formula, symmetry, system, theory, remark, result, measured
CdCa4O5, I4/m, -, r2SCAN, -, bulk modulus 122 GPa, -
zircon VGdO4, -, -, r2SCAN, -, magnetic moment 0.0 μB per atom, -
TiAlYO5, C2/c, -, r2SCAN, -, density 4.34 g/cm³; energy above competing phases 71 meV/atom; cohesive energy 6.81 eV/atom, -
TaMg2LiN3F, Amm2, -, r2SCAN, without LO-TO splitting, highest zone-center phonon 643 cm⁻¹, -
Pd2CsP2(105) surface, I4/mmm, -, r2SCAN, -, surface energy 0.4 J/m², -
HfTi2N3, Immm, spin-orbit: if heavy, "Eliashberg theory (on r2SCAN's linear response, with PBEsol's spin-orbit correction)", -, "coherence length without defects in r2SCAN, with any correction for spin-orbit coupling 44 nm; spread of the superconducting gap over the Fermi surface in r2SCAN, with any correction for spin-orbit coupling 43 %; product of λ and the phonons' mean square energy in r2SCAN, with any correction for spin-orbit coupling 1065 meV²", -
Tb2MgNi6Al7Si2, Cmmm, -, r2SCAN, -, phonon-limited resistivity at 300 K 13 μΩ cm, -
Li3B4C4, P2/m, -, r2SCAN, -, formation energy -0.3 eV per atom, -
ilmenite-type MnCoO3, -, -, r2SCAN+U, -, bulk modulus 194 GPa, -
SbI4(221) surface, P-43m, -, r2SCAN+rVV10, perhaps lowered by a distortion, surface energy 0.1 J/m², -
Al3ThC3, P63/mmc, -, r2SCAN, -, volume 13 Å³ per atom, -
Te2Se, C2, "temperature: 900, bands: hse06, carriers: electrons, doping: 19", "AMSET without the carriers' screening of phonons (r2SCAN's bands fitted to HSE06's, with spin-orbit coupling)", -, share of polar phonons in the pure crystal's scattering of electrons at 900 K 66 %; rate at which polar phonons scatter electrons in the pure crystal at 900 K 53.6 per ps; Seebeck coefficient with 10¹⁹ electrons per cm³ at 900 K by AMSET -351 μV/K, -
TlPO3, P-421c, -, DD-r2SCANH with spin-orbit coupling, -, excess of the least direct gap over the band gap by DD-r2SCANH 0.08 eV, -
ordered HgGa2Ge0.5Si0.5P4, Pm, -, DD-RSH-CAM with spin-orbit coupling, -, computed band gap 1.9 eV, -
Co3Fe5, Im-3m, -, r2SCAN, -, formation energy -0.2 eV per atom, -
MgIn2SnO6, Ibca, -, "an optimally tuned hybrid (PBE-based, with a spin-orbit correction)", -, "computed excess of the least direct gap over the band gap, by the optimally tuned hybrid 0.03 eV", -
SnPrNaSe3, Imm2, -, r2SCAN+rVV10, -, bulk modulus 45 GPa, -
Ga2AgAsS2, P-4m2, -, r2SCAN, -, magnetic moment 0.0 μB per atom, -
Mg3B5C, R32, -, isotropic Eliashberg theory in r2SCAN, -, superconducting temperature by isotropic Eliashberg theory 0.0 K, -
SiSF8, P-4, (110) surface, r2SCAN+rVV10, -, surface energy 0.1 J/m², -
IrAlSr2O6, Fm-3m, -, r2SCAN, -, volume 11 Å³ per atom, -
alpha-Cr2O3, -, -, r2SCAN+U, -, magnetic moment 0.0 μB per atom, -
InCrB2O6(10-14) surface, R-3, -, r2SCAN+U, -, surface energy 1.1 J/m², -
CoGaGe, F-43m, "(211) surface, no spin", r2SCAN, -, surface energy 1.4 J/m², -
TaCuSi, Pnma, (210) surface, r2SCAN, -, surface energy 2.0 J/m², -
MgScB4, Immm, -, r2SCAN, -, bulk modulus 175 GPa, -
Mn2Pa, P63/mmc, -, r2SCAN, -, density 11.00 g/cm³; energy above competing phases -23 meV/atom; cohesive energy 4.30 eV/atom; states at Fermi level 1.08 per eV per atom, -
Cu6In5AlO12, P-31m, -, r2SCAN+U, -, shear modulus 44 GPa; Young's modulus 119 GPa, -
VMnO3-II, -, -, "r2SCAN+U with independent particles and r2SCAN+U's gap, at long wavelengths", -, long-wave birefringence by independent particles 0.660; long-wave refractive index by independent particles 3.04, -
corundum-type Mg4Ta2O9, P-3c1, -, HSE06, -, computed band gap 6.0 eV, -
NbAgO3, R3c, -, LAK, -, density 6.45 g/cm³, NbAgO3 (perovskite type): density = 6.782 g/cm³ (X-ray cell volume)
Th4Al6La3NaSi6O10, R3m, -, r2SCAN, -, volume 18 Å³ per atom, -